Computed values

When a Si dopant on a N site (SiN) in c-boron nitride (defect charge +2, spin moment 3 μB, concentration 1·10²⁰ cm⁻³, neglecting scattering by free electrons and holes) is calculated with HSE06 (partly with r²SCAN force constants) + T-matrix and Boltzmann transport (remark: the same calculation in r2SCAN missed its lab check on dopants that give free carriers; the defect's scattering is probably a little low; leaves out scattering by the defect's spin or reorientation; from a small supercell, whose images affect the defect strongly), the lattice thermal conductivity at 200 K is 868 W/(m K), the lattice thermal conductivity at 400 K is 341 W/(m K) and the lattice thermal conductivity at 600 K is 271 W/(m K).
We ran PBEsol on r²SCAN geometries on slip by 1/3[-1-123] on (11-22) in Hf in P63/mmc (remark: not checked against measurements) and found that its unstable stacking fault energy (relaxed only along the normal) is 1245 mJ/m².
When the gas-phase dissociative ionization e⁻ + ZrF(NMe2)2 → ZrF(NMe2) + NMe2⁺ + 2 e⁻ is calculated with PBE0-D3(BJ)//ωB97X-D3(BJ) (remark: not checked against measurements; a ground state's spin is unsure; the ion is taken intact, though it has a lower isomer), the thermochemical threshold energy at 0 K is 12.62 eV.
When the reaction HfCl2* + F* + SiCl4(g) → HfCl3* + SiFCl3(g) at a top Hf atom (originally bonded to 6 F) on amorphous HfOF2 (1.39 nm² cell) is calculated with rev-vdW-DF2//r²SCAN+rVV10 (remark: not checked against measurements; one site of one small amorphous model), the reaction energy of the ligand's uptake is -0.16 eV.